Crystal; Space group; System; Method; Remark; Result
Mo4W5; No. 139; -; r2SCAN; -; "unit-cell edge length a 9.493 angstrom; c-axis lattice parameter 3.166 angstrom; density 15.17 g/cm^3; ⟨d_NN⟩ 2.739 angstrom; average distance from Mo to its 8 nearest neighbors 2.740 angstrom"
GeHfO8Ti2; No. 8; bismuth at the titanium position (5-fold site), substituted fraction x = 1/6; r²SCAN-L; doubtful: it includes the strain energy of another functional's geometry; substitutional energy 7.42 eV
Al2Ga3N4P; No. 8; lead at the gallium position (next to 4 N), substituted fraction x = 1/9; PET-OMat-S (machine-learned potential); -; substitutional energy 3.60 eV
CrNi5P; No. 123; selenium at the phosphorus position, substituted fraction x = 1/4; HSE06; -; "net spin magnetic moment per cell 14.16 μ_B; largest single-site spin moment (m_max) 3.183 μ_B"
Zr4O4TeS3; Cm; -; SevenNet-0 (machine-learned potential); doubtful: it includes the strain energy of another functional's geometry; enthalpy of formation -2.25 eV/atom
TiAl3-type Pd3Ta; -; iron at the palladium position (site 1 of 2), substituted fraction x = 1/27; PBEsol; -; substitutional energy 1.07 eV
As2GaIn7P6; No. 6; -; r2SCAN; -; "unit-cell edge length a 7.225 angstrom; unit-cell edge length b 4.175 angstrom; c-axis lattice parameter 13.83 angstrom"
AsSbY2 (11-20); No. 194; thickness t = 8.3 Å; HSE06; -; computed band gap 0.36 eV
Cu2ZnGa2Se5; Cm; -; r2SCAN; -; enthalpy of formation -0.62 eV/atom
TiF3; Pm-3m; -; TM; -; "density of states within about 0.4 eV of the Fermi energy 0.549 states/eV per atom; spin polarization around the Fermi energy 98.05 %; largest single-site spin moment (m_max) 0.914 μ_B"
Ir4Mg3Ta; No. 123; nickel at the iridium position, substituted fraction x = 1/16; PBEsol; -; substitutional energy 0.59 eV
B2CaS4; No. 9; neutral calcium monovacancy, calculated in a cell of 42 atoms; r2SCAN; doubtful: two programs disagree under PBEsol; net spin magnetic moment per cell 2 μ_B
Au2Zn3 (100); No. 43; thickness t = 6.9 Å; SG4; -; density of states within about 0.2 eV of the Fermi energy 0.245 states/eV per atom
Sr2ScNbO6; P21/c; (010) surface, 5.7 Å film; PBEsol; -; computed minimum direct energy gap 3.301 eV
AgBi3O4Br2; Amm2; (110) surface, 7.8 Å film; r2SCAN; -; CBM depth below vacuum 3.21 eV
spinel ZnGa2O4; Fd-3m; Sc substituting for Zn, 1 in 8; PBEsol; -; "computed largest energy gap near the Fermi level 2.460 eV; computed highest occupied to lowest unoccupied eigenvalue gap 0.000 eV"
RbKSb2S4; C2; -; PBEsol; -; "m_h* (harmonic average over directions) 1.104 m₀; Hill shear modulus 8.11 GPa; E_Hill 20.88 GPa; ν_H 0.288; polycrystalline longitudinal elastic wave velocity v_l 2.834 km/s"
S2Se8Sn4Zr; No. 8; 2D sheet, number of layers: 1; HSE06+D3(BJ); -; computed minimum direct energy gap 1.456 eV
Ge2Pt2Zn; -; thin (11-20)-oriented layer, around 9 Å in thickness, indices relative to the ordered structure's axes; r2SCAN; -; density of states within about 0.2 eV of the Fermi energy 0.272 states/eV per atom
CGaTi2; No. 160; aluminum at the gallium position, dopant: Al, 25%; HSE06; -; density of states within about 0.4 eV of the Fermi energy 0.261 states/eV per atom
Y4ScAg5; P4/mmm; (101) surface, 10.3 Å film; r²SCAN+rVV10; -; surface energy per unit area 1.55 J m-2
PdPt2Zn3Zr3 (10-10); No. 189; thickness t = 6.2 Å; LDA; -; density of states within about 0.2 eV of the Fermi energy 0.900 states/eV per atom
Mg2Zn4Se4STe; Cm; -; MACE-MPA-0 (machine-learned potential); -; "Hill shear modulus 20.67 GPa; E_Hill 54.35 GPa; highest Gamma-point phonon wavenumber of the calculated cell 314.9 cm^-1; mixing enthalpy with respect to Cm Mg2Zn4Se5Te and Cm Mg2Zn4S5Te 2.998 meV/atom; ν_H 0.315; polycrystalline longitudinal elastic wave velocity v_l 4.216 km/s"
AsLa5P4 (001); No. 71; thickness t = 10.6 Å; HSE06; -; workfunction 3.30 eV
BC3Mo4Ta2; No. 38; -; rSCAN; -; density of states within about 0.4 eV of the Fermi energy 0.515 states/eV per atom
AsNbO4; P-1; sheet, 1 layer; LDA; doubtful: it includes the strain energy of another functional's geometry; enthalpy of formation -2.25 eV/atom
Ge4S4SnTe (11-20); No. 160; thickness t = 7.8 Å; TM; doubtful: it includes the strain energy of another functional's geometry; surface energy per unit area 0.22 J m-2
Al2B6Sc; No. 191; -; r2SCAN; -; "unit-cell edge length a 5.265 angstrom; c-axis lattice parameter 3.352 angstrom"
Cu4Pt2TaTi; No. 25; -; PET-OMat-S (machine-learned potential); -; volume per atom 14.1 A^3/atom
barium tellurate (001); No. 14; thickness t = 13.5 Å; MGGAC; -; ionization potential 5.74 eV
bcc hafnium metal; -; -; LAK; -; density of states within about 0.4 eV of the Fermi energy 1.903 states/eV per atom
Ca2Se4Sn; No. 55; antimony at the selenium position (next to 4 Ca and 1 Sn), substituted fraction x = 1/16; LDA; doubtful: it includes the strain energy of another functional's geometry; substitutional energy 2.86 eV